Computed values

2H delafossite CuAlO2, S substituting for O, 1 out of 16
functional: r²SCAN
a-axis lattice constant: 2.882 Å
c-axis length: 11.52 Å
avg. dopant–NN distance (4 neighbors): 2.159 Å
relative change in mean atomic volume: 4.636 %

CsAcS2 in R-3m, P substituting for S, 1 out of 14
functional: r²SCAN
a-axis lattice constant: 4.500 Å
c-axis length: 24.31 Å
avg. dopant–NN distance (3 neighbors): 3.109 Å
relative change in mean atomic volume: 0.673 %